1T-hafnium(IV) sulfide (P3̄m1, No. 164) by rVV10 => ΔEf -1.70 eV/atom
hexagonal TiCoSi (P6̄2m, No. 189) by PET-OMat-S (machine-learned potential) => ΔEf -0.78 eV/atom
ZnGeN2 (R3m), neutral Ge vacancy, under -0.8% of biaxial strain in the (0001) plane (on the ordered crystal's own axes), 28-atom cell, from the pure elements by GGA-PBEsol => formation energy 4.75 eV
trigonal HfZrSe₃Te (P3m1, No. 156), neutral Hf vacancy, 24-atom supercell, referenced to the pure elements by PET-OMAD-S (machine-learned potential) (remark: doubtful: it includes the strain energy of another functional's geometry) => formation energy 4.71 eV
tetragonal zinc selenogallate (I4̄, No. 82), Al at the Zn position, doped at 1 in 5, biaxially strained by +3% in the (001) plane by MACE-MPA-0 (machine-learned potential) => substitution energy E_sub -0.32 eV
tetragonal CdTeMoO₆ (P4̄2₁m, No. 113), isolated sheet, 1-layer slab by rev-vdW-DF2 => cleavage energy 0.45 J/m^2
trigonal TiPdGe (P31m, No. 157) by GGA-PBEsol => a-axis lattice constant 6.557 angstrom, lattice parameter c 3.686 angstrom
monoclinic Hf₆ZrN₇ (C2/m, No. 12) by r²SCAN => mean density of states in a window of roughly ±0.4 eV centred on EF 0.298 states/eV per atom
In3ScAl2N6 (P31m), Hg substituting for In, 1 in 9 by AM05 (remark: doubtful: the moment doesn't fit the electron count, so bands are partly filled on this k-mesh) => net spin magnetization integrated over the cell 0.856 μ_B, largest local magnetic moment (spin contribution) 0.144 μ_B
tetragonal ZrHfSe₄(100) surface (I4̄m2, No. 119), film thickness 7.9 Å by PET-OMAD-S (machine-learned potential) => specific surface energy 0.46 J/m^2
Ba2PtAuAs2 (P-6m2), (11-20) surface, 4.5 Å film by GGA-PBE => mean nearest-neighbor separation 2.699 angstrom, z_max − z_min of the slab's atomic positions 2.912 angstrom, minimum nearest-neighbour distance 2.420 angstrom
trigonal HfNbC₂ (P3m1, No. 156), P at the C position, 1 of 18 replaced by r²SCAN => substitution energy E_sub 0.46 eV
tetragonal Mn₂CuAuIn₈ (P422, No. 89) by GGA-PBEsol (remark: not the ground state) => magnetization M 0.51 μB/atom
GaBP2 (R3m) by PBE+SOC => orientationally averaged effective hole mass (harmonic average) 0.268 m0
trigonal Hf₂TaC₃(101̄0) surface (P3̄m1, No. 164), film thickness 5.6 Å by GGA-PBEsol => work function φ 3.76 eV
monoclinic Ni₃PtGe₂Si₂ (Pm, No. 6) by GGA-PBE => crystal density 8.613 g/cm³, mean nearest-neighbor separation 2.346 angstrom, a-axis lattice constant 5.388 angstrom, lattice parameter b 3.482 angstrom, lattice parameter c 5.885 angstrom, conventional unit cell angle β 90.13 °
CdGeN2 (R3m), In substituting for Cd, 1 in 7 by r²SCAN => mean density of states in a window of roughly ±0.4 eV centred on EF 0.063 states/eV per atom
tetragonal Hf₄CN₂ (I4̄m2, No. 119) by rev-vdW-DF2 => mean density of states in a window of roughly ±0.4 eV centred on EF 0.489 states/eV per atom
tetragonal manganese(II) aluminate (I4₁/amd, No. 141), Zn at the Al position, 1 of 8 replaced by GGA-PBE (remark: doubtful) => net spin magnetization integrated over the cell 0.000 μ_B, largest local magnetic moment (spin contribution) 3.754 μ_B
laitakarite (Bi₄Se₃) by PBE+D3(BJ) => a-axis lattice constant 4.271 angstrom, lattice parameter c 39.43 angstrom; vs observed: a = 4.27, c = 39.97 Å (laitakarite type)
Pb2Zr2Se5S (Pm) by SevenNet-l3i5 (machine-learned potential) (remark: doubtful: it includes the strain energy of another functional's geometry) => ΔEf -0.93 eV/atom
wurtzite indium monoantimonide(101̄0) surface, film thickness 12.0 Å by GGA-PBE => valence band maximum below the vacuum level 4.38 eV; vs observed: InSb (F-43m): ionisation energy = 4.77 eV (photothreshold)
hexagonal Rb3Sb (P63/mmc), (0001) surface, 11.1 Å film by GGA-PBEsol => valence band maximum below the vacuum level 2.12 eV; vs observed: Rb3Sb (P63/mmc): ionisation energy = 2.2 eV (film, effective photoemission threshold of photocathode)
willemite-II Si3N4 (I-43d), neutral N vacancy, 28-atom cell, Si-rich by LDA (remark: doubtful: it includes the strain energy of another functional's geometry) => formation energy 3.49 eV